DFT-r2SCAN run on orthorhombic Pd3Au5 in Cmmm, #65 finished: occupation n_4d per Pd atom = 9.5, centre of gravity of the occupied Pd 4d states with respect to the Fermi energy = -1.99 eV, occupation n_5d per Au atom = 9.7, centre of gravity of the occupied Au 5d states with respect to the Fermi energy = -4.03 eV
DFT-HSE06 run on SrHf(BO3)2 in R-3 finished: computed direct band gap = 7.17 eV, computed electronic band gap Eg with SOC included = 7.07 eV, computed minimum direct band gap with spin-orbit coupling = 7.15 eV
DFT-r2SCAN run on orthorhombic Co2Sn in Pnma, #62 finished: largest spin magnetic moment in an atom-centered sphere = 1.57 μB, stabilization energy of the best altermagnetic state over the best competing magnetic state = -105 meV per magnetic atom
DFT-HSE06 run on cubic Li6CrH8 in Fm-3m, #225 finished: computed energy band gap = 0.00 eV
r2SCAN+rVV10 run on AgSn2BrCl4 in C2/m finished: computed energy band gap = 2.73 eV
DFT-r2SCAN run on orthorhombic LaY2Al in Immm, #71 finished: L* value = 80, CIE 1976 a* coordinate = 1, b* coordinate in CIELAB colour space = 0.00, C*ab = 1
DFT-r2SCAN run on La3Y2Co2 in C2/m finished: density of states at the Fermi energy = 1.02 per eV per atom
DFT-r2SCAN run on tetragonal RhPd3Pt2 in P4/mmm, #123 finished: total DOS at the Fermi energy calculated with SOC = 1.55 per eV per atom